Compound, Space group, Case, Method, Remark, Result
AlSc, No. 221, "freestanding 0.24 nm (110) film, 1-atomic-layer slab, [11̄0] transport direction, 300 K", RPBE on rescaled r2SCAN geometries, not checked against measurements; the relaxation wasn't fully converged, ballistic conductance per unit width G/W 1.83 G₀/nm; ballistic conductance per unit area 0.588 ×10¹⁵ S/m²; ballistic G/A as a fraction of the bulk value 1.52; conductivity normalised by its bulk value at the same constant τ 0.869; majority-spin fraction of the ballistic conductance 60 %
cobalt, No. 194, "freestanding 0.79 nm (0001) film, 4 atomic planes, ordered array of 9.6 F adatoms per nm² on the upper surface, at 300 K, current flow in the [112̄0] direction", r2SCAN on rescaled PBEsol geometries, not checked against measurements; a lower magnetic state may have been missed, ballistic conductance per unit width G/W 8.18 G₀/nm; ballistic conductance per unit area 0.792 ×10¹⁵ S/m²; ballistic G/A as a fraction of the bulk value 0.747; conductivity normalised by its bulk value at the same constant τ 0.697; majority-spin fraction of the ballistic conductance 50 %; ballistic conductance relative to the clean film along the same crystal direction 0.763
titanium, No. 194, "freestanding 3.94 nm (0001) film, conduction along [11̄00] at 300 K, 17 atomic planes thick", PBEsol on rescaled r2SCAN geometries, not checked against measurements; functionals differ widely on its moments, ballistic conductance per unit width G/W 35.2 G₀/nm; ballistic conductance per unit area 0.699 ×10¹⁵ S/m²; ballistic G/A as a fraction of the bulk value 1.11; conductivity normalised by its bulk value at the same constant τ 0.947; majority-spin fraction of the ballistic conductance 50 %
niobium disilicide, No. 180, "freestanding 1.32 nm (0001) film, conduction along [112̄0] at 300 K, 6 atomic planes thick", RPBE on rescaled r2SCAN geometries, not checked against measurements, ballistic conductance per unit width G/W 7.64 G₀/nm; ballistic conductance per unit area 0.446 ×10¹⁵ S/m²; ballistic G/A as a fraction of the bulk value 1.26; conductivity normalised by its bulk value at the same constant τ 0.886
copper dialuminide, No. 140, "freestanding 0.75 nm (101) film, 12 atomic layers, Al termination top and bottom, bulk-truncated d12(Al–Cu) = 0.34 Å, ordered N adatoms (4.3 nm⁻²) on the top face only, 300 K, I ∥ [11̄1̄]", PBEsol on rescaled r2SCAN geometries, not checked against measurements; partly reconstructed from the ideal cut, ballistic conductance per unit width for a Fermi level shift of -0.2 eV 5.33 G₀/nm; ballistic conductance per unit width for a Fermi level shift of -0.1 eV 4.70 G₀/nm; ballistic conductance per unit width for a Fermi level shift of +0.1 eV 4.38 G₀/nm; ballistic conductance per unit width for a Fermi level shift of +0.2 eV 4.39 G₀/nm
platinum, No. 225, "freestanding 1.13 nm (111) film, 5 atomic planes, ordered array of 7.5 O adatoms per nm² on the upper surface, at 300 K, current flow in the [12̄1] direction", PBEsol + non-self-consistent spin-orbit coupling, not checked against measurements, ballistic conductance per unit width for a Fermi level shift of -0.2 eV 17.3 G₀/nm; ballistic conductance per unit width for a Fermi level shift of -0.1 eV 17.3 G₀/nm; ballistic conductance per unit width for a Fermi level shift of +0.1 eV 14.6 G₀/nm; ballistic conductance per unit width for a Fermi level shift of +0.2 eV 14.1 G₀/nm
gold, No. 225, "freestanding 0.71 nm (111) film, 3 atomic planes, ordered array of 6.8 F adatoms per nm² on the upper surface, at 300 K, current flow in the [12̄1] direction", PBEsol + non-self-consistent spin-orbit coupling on rescaled r2SCAN geometries, not checked against measurements, ballistic conductance per unit width for a Fermi level shift of -0.2 eV 6.65 G₀/nm; ballistic conductance per unit width for a Fermi level shift of -0.1 eV 6.73 G₀/nm; ballistic conductance per unit width for a Fermi level shift of +0.1 eV 6.81 G₀/nm; ballistic conductance per unit width for a Fermi level shift of +0.2 eV 6.84 G₀/nm
diplatinum silicide, No. 139, "freestanding 1.32 nm (101) film, 12-atomic-layer slab, both surfaces Pt-terminated, unrelaxed spacing of 0.82 Å to the subsurface Si layer, T = 300 K, transport along [11̄1̄]", PBEsol on rescaled r2SCAN geometries, not checked against measurements, ballistic conductance per unit width for a Fermi level shift of -0.2 eV 6.39 G₀/nm; ballistic conductance per unit width for a Fermi level shift of -0.1 eV 6.27 G₀/nm; ballistic conductance per unit width for a Fermi level shift of +0.1 eV 9.60 G₀/nm; ballistic conductance per unit width for a Fermi level shift of +0.2 eV 9.86 G₀/nm